First-principles data

## α-cristobalite SiO2(101) with 4.9 NH2 per nm², reaction N-H* + HfCp(NMe2)3 → N-Hf(NMe2)3* + CpH (HfCp(NMe2)3 = (cyclopentadienyl)tris(dimethylamido)hafnium), 1.63 nm² cell, gas at 10 Pa
transition-state theory on rev-vdW-DF2//r2SCAN+rVV10 results
remark: this method missed its lab check on sticking probabilities; a higher saddle may lie on the way; a lower path may exist; the slab has a lower form; the surface is metastable, as it has a lower form; with estimated vibrations
log₁₀ of the net reaction rate per surface site (s⁻¹) at 150 °C, side reactions ignored: -14.5
log₁₀ of the net reaction rate per surface site (s⁻¹) at 250 °C, side reactions ignored: -12.5
log₁₀ of the net reaction rate per surface site (s⁻¹) at 350 °C, side reactions ignored: -11.2
log₁₀ of the net reaction rate per surface site (s⁻¹) at 450 °C, side reactions ignored: -10.2

## O-terminated TiN(111) (a complete O layer on the sites of the next N layer, H on a third of the O) carrying the product of O-H* + WF6 → O-WF5* + HF, reaction WF5* + H2 → WHF4* + HF, 0.93 nm² cell
optB88-vdW//r2SCAN+rVV10 results
remark: not checked against measurements
activation energy Ea referenced to the adsorbed state: 1.99 eV
transition-state energy relative to the separated reactants: 1.86 eV
reaction energy before product desorption, relative to the separated reactants: 1.29 eV
E(separated products) − E(separated reactants): 1.41 eV
desorption energy of the gaseous by-product: 0.12 eV

## clean W(110) surface, reaction W(CO)6 → W(CO)5* + CO* at a full inhibitor layer of aniline (bound by aniline → C6H6N* + ½ H2; 2.7 per nm²), less one molecule per cell,, 1.48 nm² cell, gas at 10 Pa
transition-state theory on optB88-vdW//r2SCAN+rVV10 results
remark: not checked against measurements; from a constrained structure, not a true saddle; other bonds change too; the top may be a constrained point on the way into the layer; with estimated vibrations
log₁₀ of the net reaction rate per surface site (s⁻¹) at 150 °C, side reactions ignored: 4.0
log₁₀ of the net reaction rate per surface site (s⁻¹) at 250 °C, side reactions ignored: 3.5
log₁₀ of the net reaction rate per surface site (s⁻¹) at 350 °C, side reactions ignored: 3.0

## clean Cu(111) surface, reaction HfCl4 → HfCl3* + Cl* at a full inhibitor layer of FC6H4NH2 (bound by FC6H4NH2 → C6H5NF* + ½ H2; 5.4 per nm²), less one molecule per cell,, 1.48 nm² cell
r2SCAN+rVV10 results
remark: not checked against measurements; the inhibitors move aside, over an unknown barrier
reaction energy before product desorption, relative to the separated reactants: 0.18 eV

## clean Mo(110) surface, Mo(CO)6 adsorbed on a full inhibitor layer of N,N-dimethylaniline (bound by PhNMe2 → C8H10N* + ½ H2; 2.0 per nm²), 1.54 nm² cell
transition-state theory on rev-vdW-DF2//r2SCAN+rVV10 results
remark: not checked against measurements; with estimated vibrations
Arrhenius parameter Ea of molecular desorption at 250 °C: 0.39 eV
150 °C rate constant for desorption as the intact molecule, as log10(k/s⁻¹): 11.8
250 °C rate constant for desorption as the intact molecule, as log10(k/s⁻¹): 12.7

## Si0.5Ge0.5(100)-(2×1), with one H on each dimer atom, reaction B2H6 → B2H5* + H* (opening one of the surface's Si-Ge bonds), 1.22 nm² cell
r2SCAN+rVV10 results
remark: not checked against measurements; one random arrangement of the alloy
reaction energy before product desorption, relative to the separated reactants: 0.03 eV

## hydroxylated (0001) face of hexagonal wurtzite ZnO with OH in bridging positions at 5.6 groups per nm², reaction O-H* + MoCl5 → O-MoCl4* + HCl, 1.08 nm² cell
optB88-vdW//r2SCAN+rVV10 results
remark: not checked against measurements; the polar slab has an unscreened field
reaction energy before product desorption, relative to the separated reactants: -3.02 eV
E(separated products) − E(separated reactants): -2.68 eV
desorption energy of the gaseous by-product: 0.34 eV

## a-WO3 surface (4.1 OH nm⁻²) representing the native oxide of tungsten, reaction O-[C5H13O2Si]* + MoO2Cl2 → O-MoO2Cl* + [C5H13O2Si]Cl at a full inhibitor layer of trimethoxy(propyl)silane (bound by Si(nPr)(OMe)3 + H* → SiC5H13O2* + CH4O; 2.0 per nm²), 1.46 nm² cell, gas at 10 Pa
transition-state theory on r2SCAN+rVV10 results
remark: not checked against measurements; an unconfirmed saddle; one patch of a glass that a learned potential made; the separated products may be too high; with estimated vibrations
log₁₀ of the net reaction rate per surface site (s⁻¹) at 250 °C, side reactions ignored: -10.6
log₁₀ of the net reaction rate per surface site (s⁻¹) at 400 °C, side reactions ignored: -8.4
log₁₀ of the net reaction rate per surface site (s⁻¹) at 550 °C, side reactions ignored: -7.0

## hydroxylated m-ZrO2(-111) slab carrying 4.5 bridging OH per nm², tetrakis(dimethylamido)zirconium adsorbed on a full inhibitor layer of aniline (bound by aniline + OH* → C6H6N* + H2O; 2.3 per nm²), less one molecule per cell,, 1.33 nm² cell, gas at 10 Pa
transition-state theory on rev-vdW-DF2//r2SCAN+rVV10 results
remark: not checked against measurements; with estimated vibrations
log10 of the fractional coverage of physisorbed or chemisorbed intact molecules in equilibrium with the gas at 250 °C, not counting reactions: -6.7

## bare tetragonal W2N(001), of the β-Mo2N type, tricarbonyl(trimethylenemethane)ruthenium adsorbed, 1.46 nm² cell
RPBE//r2SCAN+rVV10 results
remark: not checked against measurements; its electronic state is in doubt; the adsorbed molecule has a nearly broken bond; the slab has a lower form
energy of molecular adsorption, with negative values meaning bound: -1.41 eV

## pristine NiAl(110), tetrakis(ethylmethylamido)hafnium adsorbed, 0.92 nm² cell
r2SCAN+rVV10 results
remark: not checked against measurements; crowded by its periodic images
energy of molecular adsorption, with negative values meaning bound: -2.20 eV

## amorphous MoO3 with 4.1 OH per nm² (a model of molybdenum's native oxide), reaction [C4H10O3P]* + Ru(tmm)(CO)3 → [C4H10O3P]Ru(tmm)(CO)2* + CO (Ru(tmm)(CO)3 = tricarbonyl(trimethylenemethane)ruthenium) at a full inhibitor layer of butylphosphonic acid (bound by BuPO3H2 + OH* → PC4H10O3* + H2O; 3.4 per nm²), 1.46 nm² cell, gas at 10 Pa
transition-state theory on rev-vdW-DF2//r2SCAN+rVV10 results
remark: not checked against measurements; an unconfirmed saddle; one patch of a glass that a learned potential made; with estimated vibrations
kB T² d ln k/dT for the reaction from the adsorbed state at 250 °C: 1.89 eV
log10 k_fwd (k_fwd in s⁻¹, adsorbed reactant) at 250 °C: -4.2
log10 kr (reverse reaction, kr in s⁻¹) at 250 °C: 9.1
log10 γ (γ = reaction probability per collision) at 250 °C: -18.1

## bare TaN(100) (cubic, distorted), H2O adsorbed on a full inhibitor layer of butylphosphonic acid (bound by BuPO3H2 → PC4H10O3* + ½ H2; 5.2 per nm²), 1.54 nm² cell, gas at 10 Pa
transition-state theory on optB88-vdW//r2SCAN+rVV10 results
remark: r2SCAN+rVV10 missed its lab check on layers' densities and losses; the ideal slab's distortion is peculiar to this cell; the reference surface relaxed to a lower form
log10 of the fractional coverage of physisorbed or chemisorbed intact molecules in equilibrium with the gas at 250 °C, not counting reactions: -7.9

## bare Ru(0001) versus β-Si3N4(0001) with 6.0 Si-H and 6.0 NH per nm², initial uptake of bis(ethylcyclopentadienyl)ruthenium with no inhibitor, precursor at 10 Pa
transition-state theory on r2SCAN+rVV10 (no better than guessing on published processes) results
remark: this method missed its lab check on sticking probabilities; first steps on ideal surfaces, not a film's selectivity; this approach missed its lab check on selectivity; uptake on Ru(0001) may be too high
base-10 logarithm of the ratio of the uptake rate on Ru(0001) to that on H-terminated Si3N4 at 150 °C: 28.5
base-10 logarithm of the ratio of the uptake rate on Ru(0001) to that on H-terminated Si3N4 at 250 °C: 24.0
base-10 logarithm of the ratio of the uptake rate on Ru(0001) to that on H-terminated Si3N4 at 350 °C: 20.9

## hydroxylated monoclinic HfO2(-111), with 2.3 terminal OH and 2.3 bridging OH per nm², bis(ethylcyclopentadienyl)ruthenium adsorbed on a full inhibitor layer of aniline (bound by aniline + OH* → C6H6N* + H2O; 4.6 per nm²), 1.31 nm² cell
transition-state theory on ωB97M-V//r2SCAN+rVV10 results
remark: not checked against measurements; with estimated vibrations
150 °C rate constant for desorption as the intact molecule, as log10(k/s⁻¹): 10.8
250 °C rate constant for desorption as the intact molecule, as log10(k/s⁻¹): 12.3

## Si0.5Ge0.5(100), with OH on each dimer's Si and H on its Ge, on alternate sides of the row versus amorphous HfO2 with 6.7 OH per nm², initial uptake of tetrakis(dimethylamido)hafnium with no inhibitor, precursor at 10 Pa
transition-state theory on r2SCAN+rVV10 (no better than guessing on published processes) results
remark: this method missed its lab check on sticking probabilities; first steps on ideal surfaces, not a film's selectivity; one patch of a glass that a learned potential made; this approach missed its lab check on selectivity; uptake on hydroxylated SiGe may be too high
log10 uptake-rate selectivity of hydroxylated SiGe over HfO2 at 150 °C: 0.0
log10 uptake-rate selectivity of hydroxylated SiGe over HfO2 at 250 °C: 0.0
log10 uptake-rate selectivity of hydroxylated SiGe over HfO2 at 350 °C: 0.0

## unpassivated (111)-oriented CoSi2 with a terminal Si-Co-Si trilayer, reaction HfCl4 → HfCl3* + Cl* at a full inhibitor layer of aniline (bound by aniline → C6H6N* + H*; 3.6 per nm²), less one molecule per cell,, 1.10 nm² cell, gas at 10 Pa
transition-state theory on r2SCAN+rVV10 results
remark: not checked against measurements; an unconfirmed saddle; the product can fall back, so it assumes a further step that takes 1 s; with estimated vibrations
log₁₀ of the net reaction rate per surface site (s⁻¹) at 150 °C, side reactions ignored: 1.2
log₁₀ of the net reaction rate per surface site (s⁻¹) at 250 °C, side reactions ignored: -0.3
log₁₀ of the net reaction rate per surface site (s⁻¹) at 350 °C, side reactions ignored: -2.4

## hydroxylated rutile SnO2(110), with 4.7 terminal OH and 4.7 bridging OH per nm², HfCl4 adsorbed, 1.29 nm² cell, gas at 10 Pa
transition-state theory on r2SCAN+rVV10 results
remark: not checked against measurements; sensitive to the slab's thickness
log10 of the fractional coverage of physisorbed or chemisorbed intact molecules in equilibrium with the gas at 250 °C, not counting reactions: 0.0

## β-Si3N4(0001) with 6.0 Cl and 6.0 NH per nm², reaction N-H* + RuCp2 → N-Ru(C5H5)* + CpH (RuCp2 = bis(cyclopentadienyl)ruthenium), 1.50 nm² cell, gas at 10 Pa
transition-state theory on optB88-vdW//r2SCAN+rVV10 results
remark: r2SCAN+rVV10 missed its lab check on sticking probabilities; a higher saddle may lie on the way
log₁₀ of the net reaction rate per surface site (s⁻¹) at 150 °C, side reactions ignored: -47.6
log₁₀ of the net reaction rate per surface site (s⁻¹) at 250 °C, side reactions ignored: -38.4
log₁₀ of the net reaction rate per surface site (s⁻¹) at 350 °C, side reactions ignored: -32.2
log₁₀ of the net reaction rate per surface site (s⁻¹) at 450 °C, side reactions ignored: -27.6

## bare Ru(0001), reaction Ru(tmm)(CO)3 → C7H5O3Ru* + H* (by C-H scission; Ru(tmm)(CO)3 = tricarbonyl(trimethylenemethane)ruthenium) at a full inhibitor layer of diethyl sulfide (bound by Et2S → C2H5S* + C2H5*; 2.5 per nm²), 1.57 nm² cell
rev-vdW-DF2//r2SCAN+rVV10 results
remark: not checked against measurements; from a constrained structure, not a true saddle; the inhibitors move aside, over an unknown barrier; the top may be a constrained point on the way into the layer
transition-state energy relative to the separated reactants: 0.69 eV
inhibitor-induced shift in transition-state energy (inhibited minus uninhibited surface, each at its best site): 3.72 eV

## H/Ge(100)-(2×1) at one H per dimer atom, reaction Ge-H* + MoOCl4 → Ge-Cl* + MoHOCl3, 1.28 nm² cell, gas at 10 Pa
transition-state theory on HSE06-D3(BJ)//r2SCAN+rVV10 results
remark: r2SCAN+rVV10 missed its lab check on sticking probabilities; an electron probably moves on adsorption; its electronic state is in doubt
kB T² d ln k/dT for the reaction from the adsorbed state at 250 °C: 0.89 eV
log10 k_fwd (k_fwd in s⁻¹, adsorbed reactant) at 250 °C: 3.4

## clean amorphous Al2O3, reaction RuCp2 → Ru(C5H5)* + C5H5* (RuCp2 = bis(cyclopentadienyl)ruthenium), 1.11 nm² cell, gas at 10 Pa
transition-state theory on ωB97M-V//r2SCAN+rVV10 results
remark: r2SCAN+rVV10 missed its lab check on sticking probabilities; a lower path may exist; includes a rearrangement of the surface; one patch of a glass that a learned potential made; the product can fall back, so it assumes a further step that takes 1 s
log₁₀ of the net reaction rate per surface site (s⁻¹) at 150 °C, side reactions ignored: -19.7
log₁₀ of the net reaction rate per surface site (s⁻¹) at 250 °C, side reactions ignored: -15.9
log₁₀ of the net reaction rate per surface site (s⁻¹) at 350 °C, side reactions ignored: -15.3
log₁₀ of the net reaction rate per surface site (s⁻¹) at 450 °C, side reactions ignored: -14.9

## dimerized Si(100)-(2×1) slab bearing one NH2 per dimer along one side of the row and one H per dimer along the other, reaction Si-H* + Ru(EtCp)2 → Si-Ru(EtCp)* + EtCpH (Ru(EtCp)2 = bis(ethylcyclopentadienyl)ruthenium) at a full inhibitor layer of butanethiol (bound by BuSH + NH2* → C4H9S* + NH3; 3.4 per nm²), 1.18 nm² cell
HSE06-D3(BJ)//r2SCAN+rVV10 results
remark: not checked against measurements
transition-state energy relative to the separated reactants: 1.96 eV
activation energy Ea referenced to the adsorbed state: 2.66 eV
reaction energy before product desorption, relative to the separated reactants: 1.68 eV
E(separated products) − E(separated reactants): 1.16 eV

## (0001) surface of wurtzite CoO bearing 5.7 bridging OH groups per square nanometre, representing cobalt native oxide, reaction Ru(tmm)(CO)3 → C7H5O3Ru* + H* (by C-H scission, and then H2O leaves to the gas; Ru(tmm)(CO)3 = tricarbonyl(trimethylenemethane)ruthenium) at a full inhibitor layer of butanethiol (bound by BuSH + OH* → C4H9S* + H2O; 5.7 per nm²), less one molecule per cell,, 1.40 nm² cell
HSE06-D3(BJ)//r2SCAN+rVV10 results
remark: not checked against measurements; from a constrained structure, not a true saddle; the highest top is that of the by-product's leaving; the true top may be higher
transition-state energy relative to the separated reactants: 3.23 eV
activation energy Ea referenced to the adsorbed state: 3.69 eV
energy of an earlier top, at which the bonds change (relative to the separated reactants): 2.16 eV

## amorphous Si2N2O with 1.7 NH2, 3.4 OH and 3.4 NH per nm², reaction O-[C3H9Si]* + Hf(NMe2)4 → O-Hf(NMe2)3* + [C3H9Si]NMe2 (Hf(NMe2)4 = tetrakis(dimethylamido)hafnium) at a full inhibitor layer of (dimethylamino)trimethylsilane (bound by SiMe3(NMe2) + H* → SiC3H9* + C2H7N; 2.5 per nm²), 1.18 nm² cell, gas at 10 Pa
transition-state theory on r2SCAN+rVV10 results
remark: not checked against measurements; an unconfirmed saddle; its edge-sharing tetrahedra may be unusually reactive; one patch of a glass that a learned potential made; the slab has a lower form; with estimated vibrations
log10 A (s⁻¹), reaction from the adsorbed state, 250 °C: 6.0
log10 k_fwd (k_fwd in s⁻¹, adsorbed reactant) at 250 °C: -19.7

## Cu2O(100), 5.6 bridging OH per nm², as native-oxide model for Cu, with O-MoO2Br* from MoO2Br2 + O-H* → O-MoO2Br* + HBr, reaction MoO2Br* + H2 → MoHOBr(OH)*, 1.43 nm² cell, gas at 10 Pa
transition-state theory on optB88-vdW//r2SCAN+rVV10 results
remark: not checked against measurements; a lower path may exist; the path was followed in a higher electronic state; the product can fall back, so it assumes a further step that takes 1 s; with estimated vibrations
log₁₀ of the net reaction rate per surface site (s⁻¹) at 150 °C, side reactions ignored: -17.8
log₁₀ of the net reaction rate per surface site (s⁻¹) at 250 °C, side reactions ignored: -16.5
log₁₀ of the net reaction rate per surface site (s⁻¹) at 350 °C, side reactions ignored: -15.7
log₁₀ of the net reaction rate per surface site (s⁻¹) at 450 °C, side reactions ignored: -15.1

## amorphous Ta2O5 with 4.7 OH per nm², carrying the product of O-H* + Mo(PhEt)2 → O-Mo(PhEt)(PhEt·H)*, H2 adsorbed, 1.27 nm² cell
rev-vdW-DF2//r2SCAN+rVV10 results
remark: not checked against measurements; includes a rearrangement of the surface; one patch of a glass that a learned potential made; the precursor's own reaction is doubtful; the slab has a lower form
energy of molecular adsorption, with negative values meaning bound: -0.31 eV

## H-terminated 4H-SiC(0001) (one H per surface Si atom), reaction Si-H* + Hf(MeCp)2Me(OMe) → Si-OMe* + HfH(MeCp)2Me (Hf(MeCp)2Me(OMe) = methoxo(methyl)bis(methylcyclopentadienyl)hafnium), 0.98 nm² cell, gas at 10 Pa
transition-state theory on ωB97M-V//r2SCAN+rVV10 results
remark: r2SCAN+rVV10 missed its lab check on sticking probabilities; a lower path may exist; on the hexagonally stacked one of this polytype's two terraces; with estimated vibrations
log₁₀ of the net reaction rate per surface site (s⁻¹) at 150 °C, side reactions ignored: -26.6
log₁₀ of the net reaction rate per surface site (s⁻¹) at 250 °C, side reactions ignored: -22.5
log₁₀ of the net reaction rate per surface site (s⁻¹) at 350 °C, side reactions ignored: -19.7
log₁₀ of the net reaction rate per surface site (s⁻¹) at 450 °C, side reactions ignored: -17.7

## clean Ta(110) surface, bis(ethylcyclopentadienyl)ruthenium adsorbed, 1.23 nm² cell
r2SCAN+rVV10 results
remark: the adsorbed molecule has a nearly broken bond
energy of molecular adsorption, with negative values meaning bound: -4.72 eV

## hydroxylated h-La2O3(0001) with 10.0 OH nm⁻², MoO2Cl2 adsorbed on a full inhibitor layer of aniline (bound by aniline + OH* → C6H6N* + H2O; 3.3 per nm²), less one molecule per cell,, 1.20 nm² cell, gas at 10 Pa
transition-state theory on r2SCAN+rVV10 results
remark: not checked against measurements; the slab has a lower form; the surface has many forms, and lower ones may exist; with estimated vibrations
log10 of the fractional coverage of physisorbed or chemisorbed intact molecules in equilibrium with the gas at 400 °C, not counting reactions: -2.8

## AlN(0001), with NH2 on three in four of the top Al atoms and NH3 on the rest, carrying the product of N-H* + Ru(acac)3 → N-Ru(acac)2* + Hacac, H2 adsorbed, 1.00 nm² cell
r2SCAN+rVV10 results
remark: not checked against measurements; the polar slab has an unscreened field; the precursor's own reaction is doubtful
energy of molecular adsorption, with negative values meaning bound: -0.09 eV

## amorphous RuO2 film on Ru(0001) bearing 3.8 OH/nm² (model of the native oxide on Ru), reaction Ru(EtCp)2 → C14H17Ru* + H* (by C-H scission; Ru(EtCp)2 = bis(ethylcyclopentadienyl)ruthenium) at a full inhibitor layer of (dimethylamino)trimethylsilane (bound by SiMe3(NMe2) + H* → SiC3H9* + C2H7N; 2.5 per nm²), 1.57 nm² cell
optB88-vdW//r2SCAN+rVV10 results
remark: not checked against measurements; from a constrained structure, not a true saddle; its electronic state is in doubt; one patch of a glass that a learned potential made
inhibitor-induced shift in transition-state energy (inhibited minus uninhibited surface, each at its best site): 2.45 eV